Computed values

Formula  System  Functional  Remark  ΔH(298 K) relative to separated reactants [kJ mol⁻¹]
reactant complex for gas-phase abstraction from RhCl3 by GeH3 to give RhCl2 and GeH3Cl  doublet  PW6B95-D3(BJ)//ωB97X-D3(BJ)  not checked against measurements; a ground state's spin is unsure  -247.3
the reactant complex of the gas-phase protolysis CuCl + CH3CH2OH → Cu(CH3CH2O) + HCl  singlet  PBE0-D3(BJ)//ωB97X-D3(BJ)  not checked against measurements  -122.3
pre-reactive complex in the gas-phase reaction of RhCl(CO)2 with CH3C(O)OH forming Rh(CH3C(O)O)(CO)2 and HCl  singlet  ωB97M-V//ωB97X-D3(BJ)  not checked against measurements  -141.3
reactant adduct in the vapor-phase protolysis step WO(NH2)F3 + NH3 → WO(NH2)2F2 + HF  singlet  PBE0-D3(BJ)//ωB97X-D3(BJ)  not checked against measurements  -94.1
reactant complex of the gas-phase oxidative addition Cu(acac) + Si2H6 → Cu(SiH3)2(acac)  singlet; acac: acetylacetonate  PBE0-D3(BJ)//ωB97X-D3(BJ)  not checked against measurements  -94.0
reactant adduct in the vapor-phase protolysis step ScCl3 + HBr → ScBrCl2 + HCl  singlet  r2SCAN-D4//ωB97X-D3(BJ)  not checked against measurements  -56.9
pre-reactive complex in the gas-phase reaction of InCl3 with CH3CH(CH3)OH forming In(CH3CH(CH3)O)Cl2 and HCl  singlet  PBE0-D3(BJ)//ωB97X-D3(BJ)  not checked against measurements  -97.8
post-reaction complex of the ligand exchange NiCl2 + AlI3 → NiClI + AlClI2 in the gas phase  triplet  ωB97M-V//ωB97X-D3(BJ) (ωB97X-V for some structures)  not checked against measurements  -196.2
reactant complex of the gas-phase abstraction Cu(Me-amd) + NH2 → Cu(CH3NC(CH2)NCH3) + NH3  doublet; Me-amd: N,N'-dimethylacetamidinate  PW6B95-D3(BJ)//ωB97X-D3(BJ)  not checked against measurements  -235.2
the product complex of the gas-phase protolysis Ta((CH3)3CN)(N(CH3)2)3 + (CH3)3CNH2 → Ta((CH3)3CNH)((CH3)3CN)(N(CH3)2)2 + HN(CH3)2  singlet  PW6B95-D3(BJ)//ωB97X-D3(BJ)  not checked against measurements  -35.8
reactant complex of the gas-phase protolysis Rh(EtCp)(CO)2 + HCOOH → Rh(HCOO)(CO)2 + EtCpH  singlet; EtCpH: 1-ethylcyclopentadiene  ωB97M-V//ωB97X-D3(BJ)  not checked against measurements  -29.8
entrance-channel complex of the gas-phase oxygen transfer IrCl3 + N2O → IrOCl3 + N2  triplet  PW6B95-D3(BJ)//ωB97X-D3(BJ)  not checked against measurements; strong spin-orbit coupling is left out  -33.2
product complex of the gas-phase ligand exchange Al(C2H5)2(CH3) + Al(CH3)3 → Al(C2H5)(CH3)2 + Al(C2H5)(CH3)2  singlet  r2SCAN-D4//ωB97X-D3(BJ)  not checked against measurements  -98.5
reactant complex of the gas-phase protolysis TaH3Cp2 + HBr → TaH3CpBr + CpH  singlet  ωB97M-V//ωB97X-D3(BJ)  not checked against measurements  -28.2
reactant adduct in the vapor-phase protolysis step Ta(NH2)3I2 + NH3 → Ta(NH2)4I + HI  singlet  PW6B95-D3(BJ)//ωB97X-D3(BJ)  not checked against measurements  -89.6
product complex of the gas-phase abstraction Ni(Me-amd)2 + OH → Ni(CH3NC(CH3)NCH2)(Me-amd) + H2O  doublet; Me-amd: N,N'-dimethylacetamidinate  PBE0-D3(BJ)//ωB97X-D3(BJ)  not checked against measurements  -170.1